Simulation summary

When a single indium solute atom on a substitutional site 2.1 Å below the (0001) surface of ruthenium is calculated with rev-vdW-DF2, the In height above the topmost atoms of the clean surface is -2.04 Å, the In displacement from the ideal lattice site is 0.01 Å, the minimum In–Ru interatomic distance is 2.69 Å, the q_Bader(In) is 0.56 e and the maximum relaxation distance of any host atom is 0.12 Å.